TbPd2PtSi (space group P4mm, no. 99)
functional: r2SCAN
density: 11.16 g/cm³
energy above competing phases: 19 meV/atom
states at Fermi level: 0.56 per eV per atom

RbAsSe2 (space group Cc, no. 9)
functional: r2SCAN+rVV10
shear modulus: 6.7 GPa
Young's modulus: 17.5 GPa

Na5H(OH)4 (space group C2, no. 5)
functional: r2SCAN
density: 2.11 g/cm³
energy above competing phases: 10 meV/atom
cohesive energy: 3.30 eV/atom

Sr4MgRe2O12 (space group R-3m, no. 166)
functional: HSE06
theoretical band gap: 3.2 eV

SrMg2P2 (space group P-3m1, no. 164)
functional: r2SCAN+rVV10
energy of formation: -1.2 eV/atom

YFe2B2 (space group I4/mmm, no. 139)
functional: PBEsol
largest atomic moment: 0.65 μB
magnetisation: 0.00 T
size of the spin polarisation at Fermi level: 0.0 %
lead of parallel spins over the best other order: -6 meV per magnetic atom

Li5AgAs2 (space group P-6m2, no. 187)
functional: HSE06
theoretical band gap: 0.1 eV

MoO3·H2O (space group Cmc21, no. 36)
functional: r2SCAN+rVV10
density: 3.58 g/cm³
energy above competing phases: 24 meV/atom
cohesive energy: 4.79 eV/atom
experiment: H2MoO4 (phase not stated): density = 3.112 g/cm³